First-principles data

With r2SCAN+rVV10, we obtain for a 3-atom Pd cluster on TiN(111) terminated by a complete O layer at the positions of the next N layer (lowest in energy among the heaped or upright isomers) (remark: an idealized termination) a shortest intracluster Pd–Pd distance of 2.45 Å, a d_min to surface O of 2.07 Å, a net Bader charge of the cluster of 0.49 e, a cluster-projected net spin moment, Hirshfeld scheme of 0.8 μ_B and an adhesion energy relative to the free cluster frozen in its supported geometry (positive = bound) of 1.93 eV.